First-principles data

Compound; Case; Functional; Remark; Result
amorphous InGaO_x (In/Ga = 1/2); "O atom (bonded to 1 In and 2 Ga; 3.89 Å from the defect) at an O vacancy holding one H (charge -1; as H on metal; the missing O was bonded to 3 Ga; nearest metals Ga at 1.9 Å, Ga at 2.1 Å, Ga at 2.4 Å, Ga at 2.7 Å and Ga at 3.4 Å)"; HSE06 on r2SCAN geometries; "such values missed their lab check; a learned potential made the glass; it may ionize in a larger cell; metals trap two of the electrons, and in HSE06 such forms are almost never as stable as charge +1"; nuclear quadrupole coupling constant C_Q of ¹⁷O 5.34 MHz
amorphous Ga2O3; "O atom (bonded to 3 Ga; 2.88 Å from the defect) at an O vacancy holding two H (charge +2; as one H on metal and a hydroxyl; the missing O was bonded to 3 Ga; nearest metals Ga at 1.8 Å, Ga at 1.8 Å, Ga at 2.3 Å, Ga at 2.9 Å and Ga at 3.3 Å)"; r2SCAN meta-GGA; "such values missed their lab check; a learned potential made the glass"; "nuclear quadrupole coupling constant C_Q of ¹⁷O 6.19 MHz; asymmetry ηQ of the quadrupole coupling tensor 0.46"